Ca2Ni6Cu3Ag (Imm2), -0.75% uniaxial strain along [001] by GGA-PBEsol → D(E) averaged from about 0.4 eV below to about 0.4 eV above EF 0.988 states/eV per atom, strain energy Es 0.385 meV atom⁻¹, uniaxial normal stress (compression negative) -1.155 GPa
ScPbIO6 (P312) by GGA-PBEsol → ΔHf -1.58 eV per atom
Ti2FeIr2PdZnGa (I212121), -1.2% uniaxial strain along [100] by SevenNet-l3i5 (machine-learned potential) (remark: doubtful: it relaxed to a cell whose proportions differ from the given one's by over 8%) → volume 14.2 A^3/atom
Ir12Co2Ni (I4/m), under biaxial strain of -0.8% in the (001) plane by MACE-MPA-0 (machine-learned potential) → strain energy Es 3.307 meV atom⁻¹, ⟨σ∥⟩ (tension positive) -4.862 GPa
Ag2As2SeS (Pc) by r²SCAN+D3(BJ) → average distance from the Ag site to its 4 nearest neighbors 2.648 angstrom
Mn4Ru8SbAs3 (Pm-3m), -2.25% uniaxial strain along [001], other dimensions held by GGA-PBEsol → average distance from each atom to its closest neighbor 2.555 angstrom, shortest bond length from Ru to its first coordination sphere 2.525 angstrom, longest Ru bond length in the first coordination shell 3.078 angstrom
Ta4InSnC2 (P-6m2) by PET-OMAD-S (machine-learned potential) → volume 15.3 A^3/atom
MgCuZn2Se4 (I-42m), +2% strain along [100], no Poisson relaxation by PBEsol+DMFT → largest long-lived d-shell local moment in the paramagnetic state 0.049 μ_B, largest equal-time local magnetic moment of any d shell 0.414 μ_B, quasi-particle mass in units of the bare band mass 1.018
AgHgPS2O2 (C2) by GW (G0W0 from r²SCAN) → calculated bandgap 2.93 eV
Hg2Zn2S3Se (R3m), with the lattice vectors of Cd2Zn2S3Se by HSE → calculated min. direct gap 1.213 eV
Nb10Ge7 (P-31m) by optB86b-vdW → D(E) averaged from about 0.4 eV below to about 0.4 eV above EF 0.541 states/eV per atom
Nb3Fe2Au (P4/mmm) by HSE → D(E) averaged from about 0.2 eV below to about 0.2 eV above EF 0.600 states/eV per atom, spin polarisation of the electronic states near the Fermi level 21.73 %, maximum spin magnetic moment on a single atom 2.949 μ_B
ScCrO4 (I4_1/amd), optimized from an orthorhombic Fddd starting geometry by MS-B86bl → magnetization M 0.17 μ_B/atom
PbSn4S5 (R-3m) by r²SCAN → ΔHf -0.45 eV per atom
RbTl3I4 (Cmmm) by GGA-PBEsol (remark: doubtful) → conduction-band effective mass 0.31 m_0
MoWCo4Ni2 (Cmmm), under biaxial strain of +1.2% in the (010) plane by v2-sregTM → D(E) averaged from about 0.2 eV below to about 0.2 eV above EF 1.142 states/eV per atom
CuIn5 (Cmmm) by optB88-vdW → calculated bandgap 0.00 eV
Pd3Sn7 (Im-3m) by GGA-PBEsol → ΔHf -0.33 eV per atom
Ba4Cu2Au (P1), Cm order by HSE → calculated bandgap 0.00 eV
Na2AlNiO4 (P2/m) by MACE-MPA-0 (machine-learned potential) (remark: not the ground state) → volume 10.1 A^3/atom
Li2ThBi2 (P-3m1), under an applied pressure of 2 GPa by r²SCAN+rVV10 → volume 27.2 A^3/atom
SiO2 (I41/amd), -0.5% uniaxial strain along [100] by GGA-PBEsol → lowest Γ-point phonon frequency excluding acoustic modes (imaginary reported as negative) -34.77 cm⁻¹, mean electronic dielectric constant ε∞ 1.890, directionally averaged long-wavelength refractive index 1.375 [experiment: unstrained SiO2 (amorphous): electronic permittivity 2.15 (high-frequency dielectric constant); unstrained SiO2 (α-quartz, P3121): refractive index 1.5442 (at 589.2 nm)]
CeCoNiAs2 (P4/nmm), -2.4% uniaxial strain along [110] by SevenNet-0 (machine-learned potential) → strain energy Es 2.177 meV atom⁻¹, uniaxial normal stress (compression negative) -1.753 GPa
Ag2ZnSnS2Te2 (P1) by GGA-PBEsol → D(E) averaged from about 0.4 eV below to about 0.4 eV above EF 0.343 states/eV per atom, energy difference ΔE with respect to the Fmm2 ordered configuration 49.94 meV atom⁻¹
Pd2TeSeS2 (P1) by r²SCAN → longest Te bond length in the first coordination shell 2.587 angstrom
AgInSeTe (R3m) by TM (remark: doubtful) → average electron speed at the Fermi level 3.363 10⁵ m/s
CoAl5 (P4/mmm) by GGA-PBEsol → D(E) averaged from about 0.2 eV below to about 0.2 eV above EF 0.420 states/eV per atom, G_VRH 51.41 GPa, isotropic Young's modulus in the Voigt–Reuss–Hill (VRH) scheme 132.2 GPa, elastic constant C11 227.2 GPa, elastic constant C12 45.29 GPa, elastic constant C13 55.10 GPa
LaCe2SnO (P4/mmm) by GGA-PBEsol → isotropic aggregate VS 2.400 km s⁻¹, θD from the mean sound velocity 278.8 K
BaP2O4H4 (Ccce) by MS-B86bl → calculated bandgap 5.69 eV
cubic TiS2 (Fd-3m) by ωB97X → calculated bandgap 4.26 eV [experiment: TiS2 (C6, P-3m1): optical gap 0.7 eV (298 K, Ti1+xS2, x near 0)]
Pb2Cd2S3Se (Pmm2) by SCAN → harmonic mean of the directional hole effective masses 0.779 m_0, median energy of optical excitations 4.668 eV
C6H3I2NSe3 (P-1), ε_[010] = +1.5%, uniaxial by rVV10 → strain energy Es 0.128 meV atom⁻¹, uniaxial normal stress (compression negative) 0.152 GPa